Computed values

amorphous In-Ga-Zn-O (In:Ga:Zn = 4:2:3), O atom (neighbours Ga at 1.93 Å (which has 5 O), Zn at 1.98 Å (4 O), In at 2.20 Å (6 O), In at 2.26 Å (5 O); 2.48 Å from the defect) at an O vacancy holding one H (charge +1; as H on metal; the missing O was bonded to 3 In and 1 Zn; nearest metals In at 2.1 Å, In at 2.3 Å, Zn at 2.3 Å, In at 2.4 Å and Zn at 3.2 Å) by HSE06 ΔSCF on r²SCAN geometries (remark: not checked against measurements; a learned potential made the glass; without the cell's charged background, about 0.2 eV higher per unit of positive charge) → O 1s core-level shift (CLS) from the mean O binding energy in the pristine film -0.05 eV